First-principles data

HSE06 gives ScGaO₃ (I4̄m2) (temperature: 300) a HSE06 BTE lattice thermal conductivity κ_L in the best-conducting direction at room temperature of 29.96 W/m·K, a direction-averaged LTC in the isotopically pure limit at room temperature (phonon BTE at the HSE06 level) of 25.34 W/m·K, a relative weight of the four-phonon channel in the scattering of phonons that carry heat, from HSE06-based Boltzmann transport at room temperature of 6.7 %, a phonon MFP at 50% of cumulative κ_L at room temperature from the HSE06 Boltzmann transport equation of 35.5 nm, a lattice thermal conductivity κ_a at room temperature (Boltzmann transport, HSE06 hybrid functional) of 29.96 W/m·K and a b-axis lattice thermal conductivity at room temperature (HSE06, phonon BTE) of 29.96 W/m·K. HSE06 predicts that LiCu₂TaS₄ (P4̄2m) (temperature: 300) has a HSE06 BTE lattice thermal conductivity κ_L in the best-conducting direction at room temperature of 5.34 W/m·K, a direction-averaged LTC in the isotopically pure limit at room temperature (phonon BTE at the HSE06 level) of 4.21 W/m·K, a relative weight of the four-phonon channel in the scattering of phonons that carry heat, from HSE06-based Boltzmann transport at room temperature of 13.8 %, a phonon MFP at 50% of cumulative κ_L at room temperature from the HSE06 Boltzmann transport equation of 91.5 nm, a lattice thermal conductivity κ_a at room temperature (Boltzmann transport, HSE06 hybrid functional) of 5.34 W/m·K and a b-axis lattice thermal conductivity at room temperature (HSE06, phonon BTE) of 5.34 W/m·K.